F at the N position (site 1 of 5) in Ta5WCN5 (Pm) (1 in 10) was studied in PBEsol, where its N(E) within ~0.4 eV of EF equals 0.284 states/eV per atom.

Within optB88-vdW, a neutral O vacancy (site 2 of 3) in GeSi4O10 (F222) (30-atom cell, from the pure elements) (remark: doubtful: it includes the strain energy of another functional's geometry) is found to have an energy of formation of 5.36 eV.

Li2TlAsI6 (R-3) was studied in PBEsol, where its elastic modulus C13 equals 7.20 GPa, its elastic modulus C33 equals 15.57 GPa, its elastic modulus C44 equals 7.26 GPa, its Poisson's ratio from the Hill-averaged bulk and shear moduli equals 0.246, its speed of sound (longitudinal, polycrystalline) equals 2.202 km/s and its polycrystalline shear wave velocity equals 1.279 km/s.

The (100) surface plane of LaNi2BiAs (P4/nmm) (4.4 Å film) was studied in r2SCAN, where its mean nearest-neighbor separation equals 2.547 Å, its vertical distance between the film's topmost and bottommost nuclei equals 2.956 Å and its separation of the closest pair of atoms equals 2.416 Å.

The (010) surface plane of Fe4Ni5 (Immm) (13.2 Å film) was studied in PBEsol, where its N(E) within ~0.2 eV of EF equals 1.022 states/eV per atom, its electron spin polarization in an energy window around EF equals -68.29 % and its largest local spin magnetic moment μ_spin equals 2.892 μB.

A two-dimensional crystal of IrSnS4 (C2/m) (4 layers) was studied in r2SCAN+D3(BJ), where its WF equals 6.45 eV.

A neutral In vacancy (site 1 of 4) in In4Al2N5As (Cm) (36-atom cell, from the pure elements) was studied in optB88-vdW (remark: doubtful: it includes the strain energy of another functional's geometry), where its energy of formation equals 2.94 eV.

Al at the In position (site 2 of 5) in In5GaP3As3 (Pm) (1 in 10) was studied in r2SCAN, where its a-axis length equals 7.232 Å, its cell parameter along the b axis equals 4.163 Å, its unit-cell edge length c equals 10.21 Å, its mean dopant–neighbour distance over the 4 closest atoms equals 2.444 Å and its ΔV/V (per-atom volumes) equals -1.896 %.

Within r2SCAN, Mo at the Ta position in TaP (tantalum phosphide) (I4_1md) (1 in 18) is found to have an a-axis length of 3.316 Å, a mean dopant–neighbour distance over the 6 closest atoms of 2.504 Å and a ΔV/V (per-atom volumes) of -0.542 %.

Within BEEF-vdW, Ni5As2 (Ibam) is found to have a N(E) within ~0.4 eV of EF of 0.659 states/eV per atom.

The (10-11) surface plane of V4Pt (R-3m) (10.5 Å film) was studied in PBEsol, where its WF equals 3.69 eV.

A neutral Al vacancy in Ba2Au3Zn4Al (P-4m2) (40-atom cell, from the pure elements) was studied in optB88-vdW (remark: doubtful: it includes the strain energy of another functional's geometry), where its energy of formation equals 0.77 eV.

Li at the Fe position in FeGe2 (iron digermanide) (I4/mcm) (1 in 8) was studied in r2SCAN, where its a-axis length equals 5.924 Å, its unit-cell edge length c equals 4.958 Å, its mean dopant–neighbour distance over the 10 closest atoms equals 2.614 Å and its ΔV/V (per-atom volumes) equals 0.925 %.

A neutral Se-on-Pb antisite (site 2 of 3) in Pb3SnSSe3 (R3m) (32-atom cell) was studied in r2SCAN, where its average outward displacement of the defect's nearest neighbors equals 0.055 Å and its maximum atomic displacement in the host lattice equals 0.137 Å.

Within N12-SX, the (100) surface plane of Pb4SnSSe4 (I4/m) (14.3 Å film) is found to have an EA of 3.54 eV.

TiNiSi (P-62m) was studied in HSE06 (remark: doubtful: it includes the strain energy of another functional's geometry), where its ΔHf equals -0.84 eV per atom.

Within rev-vdW-DF2, Ti at a substitutional site (site 2 of 2) in 4H-germanium (1 in 32) (remark: doubtful: it includes the strain energy of another functional's geometry) is found to have a substitution energy of 1.34 eV.

The (010) surface plane of CaNb2O6 (calcium metaniobate) (C2/m) (3.8 Å film) was studied in HSE12s, where its E_vac − E_VBM equals 8.53 eV.

A neutral vacant Ca site in CaTi2Ir3 (P4/mmm) (54-atom cell, from the pure elements) was studied in rMS-RPBEl (remark: doubtful: it includes the strain energy of another functional's geometry), where its energy of formation equals 1.77 eV.

Within r2SCAN, the (11-20) surface plane of Y2SSeH2 (P-3m1) (3.8 Å film) is found to have a surface formation energy of 0.80 J m⁻².

Sc3Ru3BP2 (P-62m) was studied in HSE06, where its N(E) within ~0.4 eV of EF equals 0.118 states/eV per atom.

Zn at the Ge position in Sr2Pt3Al4Ge (P-4m2) (1 in 4) was studied in HSE06 (remark: doubtful), where its substitution energy equals 0.14 eV.

A neutral Zr vacancy in YZrSe3 (P-1) (30-atom cell) was studied in r2SCAN, where its average outward displacement of the defect's nearest neighbors equals 0.044 Å and its maximum atomic displacement in the host lattice equals 0.285 Å.

Within HSE06, the (010) surface plane of ScSbTe3 (Pnma) (4.2 Å film) is found to have a theoretical electronic band gap of 1.65 eV.

Within rigid-ion Morse (force field), Mg5ZnGeO8 (Immm) is found to have a Voigt–Reuss–Hill shear modulus of 87.08 GPa, a VRH Young's modulus of 218.7 GPa, a highest phonon frequency at q = 0 for the cell used in the calculation of 807.6 1/cm, a ΔE_mix vs. Fm-3m Mg6GeO8 and Fm-3m Zn6GeO8 of 0.716 meV atom⁻¹, a Poisson's ratio from the Hill-averaged bulk and shear moduli of 0.256 and a speed of sound (longitudinal, polycrystalline) of 7.895 km/s.

SnGe2Si5 (P-42m) was studied in GFN1-xTB (tight binding), where its theoretical electronic band gap equals 0.00 eV.

Within LDA, the (11-20) surface plane of WSiC2 (R3m) (6.2 Å film) is found to have an E_vac − E_VBM of 4.88 eV.

Within MACE-MPA-0 (machine-learned potential), scheelite-type strontium chromate is found to have a bulk modulus K of 66 GPa.

Within TM, a neutral vacant Ti site (site 1 of 4) in Ti8Al3 (C2/m) (33-atom cell, Al-rich) (remark: doubtful: it includes the strain energy of another functional's geometry) is found to have an energy of formation of 2.10 eV.

Within HSEsol, the (010) surface plane of PbCdOCl2 (P2_1/c) (6.0 Å film) is found to have a theoretical electronic band gap of 4.62 eV.

A (10-10) surface slab of Sr2NiCu (about 7 Å thick (on the ordered crystal's own axes), with Ag for the outermost Cu) was studied in LDA, where its WF equals 3.08 eV.

Within r2SCAN, Na2ScSbTe4 (P2/m) is found to have an a-axis length of 7.544 Å, a cell parameter along the b axis of 4.321 Å and a unit-cell edge length c of 7.879 Å.